Calculated properties

[r2SCAN on r2SCAN+rVV10 geometries] bare Rh(111), reacted SiCl2 (split into ClSi (on Rh) and Cl (on Rh)), coverage 1.01 per nm² (remark: other products may be lower): work function with the adsorbate present = 5.21 eV
[HISS] low quartz (silica), Ag(i), spin magnetic moments of 1 and 0 μB in charge states +2 and +1, respectively (remark: such barriers missed their lab check, and real ones can be far lower): classical hole-capture energy barrier from the crossing of the configuration-coordinate curves, initial charge +1 = 0.07 eV, activation barrier for capture of a hole at charge +1, Marcus model = 0.07 eV
[LAK on r2SCAN geometries] a-InGaZnO (In:Ga:Zn = 2:1:2), O atom (bonded to 2 In and 2 Zn at 1.97 to 2.15 Å), non-defective cell, melt-quench realization 3 (remark: such values missed their lab check; a learned potential made the glass): nuclear quadrupole coupling constant C_Q of ¹⁷O = -1.54 MHz
[rev-vdW-DF2//r2SCAN+rVV10] bare Mo(110), reaction MoCl5 → MoCl5* (between the inhibitors) at a full inhibitor layer of butylamine (bound by BuNH2 → C4H10N* + ½ H2; 5.9 per nm²), less one molecule per cell,, 1.54 nm² cell (remark: not checked against measurements): E(adsorbed products) − E(separated reactants) = -4.76 eV